According to PBEsol, Sb substituting for Pt in PtIn2 (Fm-3m) (1 in 8) has a near-Fermi-level density of states (DOS, window half-width ≈ 0.4 eV) of 0.346 states/eV per atom.
At the OFR2 level, S substituting for N (site 1 of 2) in ScHf5N6 (C2/m) (1 in 18) shows a near-Fermi-level density of states (DOS, window half-width ≈ 0.4 eV) of 0.303 states/eV per atom.
According to r2SCAN, a neutral P-on-Ga antisite (site 3 of 5) in Ga5N3P2 (R3m) (30-atom cell) has a near-Fermi-level density of states (DOS, window half-width ≈ 0.4 eV) of 0.037 states/eV per atom.
According to HSE06, SrPtIn (P213) has a near-Fermi-level density of states (DOS, window half-width ≈ 0.4 eV) of 0.409 states/eV per atom.